{"formula": "rutile TiO2 with 1 Ti replaced by Be and 2 interstitial hydrogen in a supercell of 8 formula units", "case": "lowest-energy arrangement identified, zero stress, space group P1, ideal rutile cell setting with a ≤ b", "xc": "LDA", "remark": "the same calculation in PBEsol on the r2SCAN+rVV10 structure missed its lab check; the rutile cell is partly reconstructed", "optical dielectric constant ε_opt (E ∥ a)": 6.28, "ε∞ (E ∥ b)": 6.28, "high-frequency relative permittivity parallel to the c axis": 6.87}
{"formula": "second intermediate minimum along the reaction coordinate for Si–N scission by HF in the water-solvated silicon nitride model cluster Si(NHSiH3)2(NH2)-NHSiH3", "case": "3 further explicit waters, etchant at 1 mol/L, associative path; at this point: adduct", "xc": "B3LYP-D4/C-PCM", "interatomic distance r(Si-N) for the bond to the departing group [angstrom]": 2.042, "interatomic distance between Si and F in the new bond [angstrom]": 1.735, "∠(new bond, bond to LG) [degrees]": 180}